Q: What does r²SCAN+U give for Ba3Y2Cu2PtO10 in No. 12?
A: The E_f is -2.5 eV/atom.

Task: estimate the HSE06 result for BeAl2Te4 in I-4.
Answer: E_f -0.6 eV/atom

Q: What does r²SCAN give for Ba3ZnO4 in No. 11?
A: The E_f is -2.5 eV/atom.

Task: estimate the r²SCAN+rVV10 result for Nb3Cl7 in No. 64.
Answer: E_f -1.6 eV/atom

Q: What does r²SCAN+rVV10 give for NaInTe2 in No. 72 (nonmagnetic calculation)?
A: The E_f is -0.7 eV/atom.

Q: What does vdW-DF-cx give for SnTe2 (tin ditelluride) in No. 164?
A: The E_f is -0.1 eV/atom.

Q: What does r²SCAN give for C15 SrPt2?
A: The E_f is -0.9 eV/atom.

Q: What does r²SCAN give for LiSrP in No. 194?
A: The E_f is -1.2 eV/atom.

Task: estimate the r²SCAN result for Y2NiGaGe5 in No. 38.
Answer: E_f -0.5 eV/atom

Task: estimate the r²SCAN result for Cu2ZnSiS4 in Pc.
Answer: E_f -0.7 eV/atom

Q: What does r²SCAN give for YGa3 in P63/mmc?
A: The E_f is -0.6 eV/atom.

Task: estimate the r²SCAN result for IrHgIn3 in No. 221.
Answer: E_f -0.2 eV/atom

Task: estimate the r²SCAN result for Cd2ZnS3 in No. 44.
Answer: E_f -0.9 eV/atom

Q: What does r²SCAN+U+rVV10 give for Y3WO7 in Cmcm?
A: The E_f is -3.5 eV/atom.

Task: estimate the r²SCAN+U result for α-MnMoO4-type chromium vanadate.
Answer: E_f -2.4 eV/atom

Task: estimate the r²SCAN result for Zr2Ta2C3 in No. 12.
Answer: E_f -0.9 eV/atom

Task: estimate the HSE06 result for DyO(NO3) in No. 39.
Answer: E_f -1.7 eV/atom

Q: What does vdW-DF-cx give for InS in P3m1?
A: The E_f is -0.4 eV/atom.
Experiment gives InS (Pnnm) a formation enthalpy of -138.1 kJ/mol (298.15 K).

Q: What does r²SCAN give for Pd5TlSb in P4/mmm?
A: The E_f is -0.4 eV/atom.

Task: estimate the r²SCAN+rVV10 result for TlGe3SbTe5 in No. 160.
Answer: E_f -0.1 eV/atom

Q: What does r²SCAN+U give for monoclinic gadolinium molybdate?
A: The E_f is -2.6 eV/atom.

Task: estimate the PBE0 result for Sr4Hf3TiO12 in P-1.
Answer: E_f -3.4 eV/atom

Task: estimate the r²SCAN result for Ba4OF6 in No. 137.
Answer: E_f -3.9 eV/atom

Q: What does r²SCAN give for Zr2SiSb3 in No. 11?
A: The E_f is -0.6 eV/atom.